{"formula": "a free-standing (111) film of 5 cation layers cut from cubic P-43m HfO2", "case": "with 4 H2O taken up on each face per 44 Å² cell", "xc": "one-shot HSE06 on r2SCAN+rVV10 orbitals and geometries", "remark": "not checked against measurements; the film left that phase as it relaxed, and what it became depends on the search", "slab energy in excess of the bulk crystal and free H2O at 0 K, divided by the total area of both surfaces [J m⁻²]": -0.447, "energy measured from the monoclinic (P21/c) bulk and a reservoir of free H2O at 0 K [meV per cation]": 61.0}
{"formula": "polar o-phase (Pca21) ZrO2 (001) film with 3 layers of metal ions and vacuum on both sides", "case": "polar axis [001], no adsorbates, faces labeled by the initial (as-cut) polarization direction", "xc": "r2SCAN on r2SCAN+rVV10 geometries", "remark": "not checked against measurements; the film left that phase as it relaxed, and what it became depends on the search", "slab energy in excess of the bulk crystal divided by the total area of both surfaces [J m⁻²]": 1.415, "energy measured from that of the bulk P21/c monoclinic structure [meV per cation]": 835.9, "vacuum level of the positively polarized surface relative to the negatively polarized surface [eV]": -0.02}